DFT results

Formula  Space group  Theory  Density of states within about 0.2 eV of the Fermi level [states/eV per atom]
Ca2PSb2  Immm, orthorhombic  WC  0.267